Calculated properties

MACE-MPA-0 (machine-learned potential) predicts that monoclinic Al$_4$As$_4$GaInP$_2$ [C2/m] has a bulk modulus B of 84 GPa.
r2SCAN+D3(BJ) gives AlSnTe [C2/m] a bulk modulus B of 27 GPa.
PBEsol predicts that Cu3SbTe4 [Pmn21] has a bulk modulus B of 57 GPa.
MACE-MPA-0 (machine-learned potential) gives SrCaWO5 [P1] a bulk modulus B of 63 GPa.
PBEsol predicts that CsYSnCl6 [#149] has a bulk modulus B of 13 GPa.
PET-OMat-S (machine-learned potential) gives Ti2Ni3Cu [P-3m1] a bulk modulus B of 165 GPa.
EAM (force field) gives orthorhombic FeNiTi$_4$ [Cmmm] a bulk modulus B of 123 GPa.
LDA gives Cs2NiBrCl5 [I4mm] a bulk modulus B of 19 GPa.
PET-OMat-S (machine-learned potential) gives triclinic Pt$_4$SSe$_3$ [P-1] a bulk modulus B of 123 GPa.
PET-OMat-S+D3(BJ) (machine-learned potential) predicts that AuGaTe2 [I-42d] has a bulk modulus B of 53 GPa.
SevenNet-0 (machine-learned potential) predicts that monoclinic ClFO$_9$Pb$_2$Ti$_4$ [Cm] has a bulk modulus B of 93 GPa.
PET-OMat-S (machine-learned potential) gives CaLa2AgAu5 [Amm2] a bulk modulus B of 60 GPa.
PET-MAD-S 1.6 (machine-learned potential) predicts that rhombohedral N$_8$Sc$_3$Ti$_5$ [R-3m] has a bulk modulus B of 243 GPa.
PBEsol predicts that Ba4Sr8MgIn3 [I4mm] has a bulk modulus B of 16 GPa.
PBEsol gives tetragonal AlMo [P4/nmm] a bulk modulus B of 175 GPa.
PBEsol gives tetragonal strontium thioaluminate [I422] a bulk modulus B of 40 GPa.